First-principles data

CuAl2-type In₂Ag, substitutional Li on the In site, 1 in 16 by r2SCAN+rVV10 => electronic density of states near the Fermi level (within about 0.4 eV) 0.361 states/eV per atom
HfCoSi in I4/mmm, (100) surface, 7.4 Å film by DFT-r2SCAN => specific surface energy 2.60 J/m²
GaTa₃C₂ in P6₃/mmc, neutral C vacancy, 48-atom cell by DFT-r2SCAN => electronic density of states near the Fermi level (within about 0.4 eV) 0.266 states/eV per atom
Ti₂Sr₂AsSbOF₂ in I4mm by SevenNet-0 (machine-learned potential) => elastic tensor component C44 30.91 GPa, isotropic Poisson ratio (VRH) 0.310, vL (polycrystal) 4.749 km/s, transverse elastic wave velocity in the polycrystal 2.491 km/s, ΘD (elastic) 310.6 K